the rhombohedral ordered Mg0.2Cd0.4Zn0.4Te(11-20) surface (No. 160) (4.5 Å film) was studied in r2SCAN meta-GGA, where its electron affinity equals 3.03 eV.

the monoclinic PtPdSe2S2(010) surface (No. 14) (11.1 Å film) was studied in GGA-PBE (remark: doubtful), where its work function equals 5.10 eV.

Within GGA-PBEsol, the point defect Ge_Ga in cubic V6GaSi (No. 200) (1 in 4) (remark: doubtful) is found to have a density of states within about 0.4 eV of the Fermi level of 1.250 states/eV per atom.

Within WC, an atomically thin sheet of orthorhombic CrNbSe4 (No. 31) (2 layers) is found to have a density of states within about 0.2 eV of the Fermi level of 0.422 states/eV per atom, a spin polarisation near the Fermi level of 9.37 % and a largest spin moment on one atom of 2.353 μB.